1. diffusion of Si along the boundary of a Σ7 (321)[1̄11] symmetric tilt bicrystal of fcc Rh: GGA-PBEsol (remark: the same calculation in r2SCAN missed its lab check) [1̄11] diffusion activation energy, migration plus any defect formation 2.25 eV, [14̄5] diffusion activation energy, migration plus any defect formation 2.47 eV
2. MgZnO₂ (space group Pmc2₁), point defect Cd_Mg, an ordered alloy: DD-RSH-CAM (remark: the host's gap may be too wide) (+/0) thermodynamic transition level above the valence band edge 1.23 eV, (+/0) thermodynamic transition level below the conduction band edge 4.50 eV
3. hydroxylated monoclinic HfO₂(1̄11) surface (2.3 terminal OH/nm², 2.3 bridging OH/nm²), O atom (in C4H11O3Si; bonded to H and Si) of the adsorbed product of the step O-Si(OEt)3* + H2O → O-Si(OH)(OEt)2* + EtOH (earlier: Si(OEt)4 binds at O-H and loses OEt as EtOH), coverage 0.76 per nm²: HSE06 ΔSCF on r²SCAN+rVV10 geometries (remark: not checked against measurements; the product may have lower forms) shift in O 1s core ionisation energy relative to oxygen attached to 2 H in H₂O gas -2.98 eV
4. CH₃N* → CH₂N* + H* step on a θ-CuAl₂(101) slab with mixed Al/Cu termination: harmonic transition-state theory on RPBE//rev-vdW-DF2 log10 of the forward rate constant in s⁻¹ at 200 °C -1.3, log10 of the forward rate constant in s⁻¹ at 300 °C 1.2, log10 of the forward rate constant in s⁻¹ at 400 °C 2.9, base-10 logarithm of the per-site reverse rate constant in s⁻¹ at 300 °C and unit coverages 9.2